Simulation summary

| Compound | System | Theory | Remark | Result |
|---|---|---|---|---|
| Ta(110) (clean surface) | C atom (bonded to H and 2 C, and to 2 Ta of the surface) of intact adsorbed hexafluoroacetylacetone (enol), θ = 0.81 nm⁻² | RPBE ΔSCF on r2SCAN+rVV10 geometries | its lab check passed, but had no case like this | E$_{B}$(C 1s) (E$_{F}$ = 0, calibrated to one experimental line) 284.46 eV |
| clean m-HfO$_{2}$($\bar{1}$11) | C atom (in C12H10Co2O6; bonded to 3 C and Co) of reacted dicobalt hexacarbonyl tert-butylacetylene (rearranged), θ = 0.76 nm⁻² | HSE06 ΔSCF on r2SCAN+rVV10 geometries | its lab check passed, but had no case like this; other products may be lower; less sure, as electrons probably drifted into a level that the hole pulls down | C 1s BE (vs. E$_{vac}$ of the adsorbate-free surface, one-point calibration to experiment) 290.45 eV |
| (101) face of alpha-cristobalite SiO$_{2}$ carrying 4.9 hydroxyls per square nanometre as single silanols | C atom (in C2H4Al; bonded to 2 H, C and Al; one of 2 alike) of the adsorbed product of the step O-AlEt2* → O-Al(CH2CH2)* + C2H6 (earlier: AlEt3 monomer binds at O-H and loses Et as C2H6), θ = 0.61 nm⁻² | HSE06 ΔSCF on r2SCAN+rVV10 geometries | its lab check passed, but had no case like this; the product may have lower forms | C 1s BE (vs. E$_{vac}$ of the adsorbate-free surface, one-point calibration to experiment) 288.45 eV |
| bare β-Ga$_{2}$O$_{3}$ (010) surface | C atom (in C4H10AlO; bonded to H, O and 2 C) of reacted AlMe2(OiPr) (split into C4H10AlO (on Ga and O) and CH3 (on Ga)), θ = 0.73 nm⁻² | HSE06 ΔSCF on r2SCAN+rVV10 geometries | its lab check passed, but had no case like this; the surface is metastable, as it has a lower form; other products may be lower | C 1s BE (vs. E$_{vac}$ of the adsorbate-free surface, one-point calibration to experiment) 291.96 eV |
| Si(100)-(2×1):Cl with Cl–Si–Si–Cl dimers | C atom (in CH3Zn; bonded to 3 H and Zn) of reacted ZnMe2 (split into CH3ClZn (with Cl from the slab, with no bond to the surface) and CH3 (on Si)), θ = 0.85 nm⁻² | HSE06 ΔSCF on r2SCAN+rVV10 geometries | its lab check passed, but had no case like this; other products may be lower | C 1s BE (vs. E$_{vac}$ of the adsorbate-free surface, one-point calibration to experiment) 289.15 eV |
| W(110) (clean surface) | C atom (in C4H10O2P; bonded to 2 H, C and P) of reacted BuPO3H2 (split into C4H10O2P (on W) and OH (on W)), θ = 0.67 nm⁻² | r2SCAN ΔSCF on r2SCAN+rVV10 geometries | its lab check passed, but had no case like this; other products may be lower | E$_{B}$(C 1s) (E$_{F}$ = 0, calibrated to one experimental line) 284.80 eV |
| clean amorphous Al$_{2}$O$_{3}$ | C atom (bonded to 3 H and C; one of 2 alike) of intact adsorbed ZnEt2, θ = 0.90 nm⁻² | HSE06 ΔSCF on r2SCAN+rVV10 geometries | its lab check passed, but had no case like this; one small patch, and a learned potential made the glass; at best metastable, as a reacted form is lower; a bond of the surface opens | C 1s BE (vs. E$_{vac}$ of the adsorbate-free surface, one-point calibration to experiment) 289.71 eV |
| (0001) surface of β-Si$_{3}$N$_{4}$ with NH$_{2}$ and NH coverages of 6.0 and 6.0 nm⁻² | C atom (in a molecule with no bond to the surface; bonded to N and 3 C; one of 2 alike) of intact adsorbed SiH2(NHtBu)2, θ = 0.67 nm⁻² | r2SCAN ΔSCF on r2SCAN+rVV10 geometries | its lab check passed, but had no case like this | C 1s BE (vs. E$_{vac}$ of the adsorbate-free surface, one-point calibration to experiment) 290.32 eV |